Calculated properties

TiPtCoCu (P21/m, monoclinic) by DFT (r2SCAN) (remark: doubtful: the cell and its end members may not have kept one structure) -> energy of mixing from TiPtCu2 and TiPtCo2 in the P21/m structure 77.84 meV/atom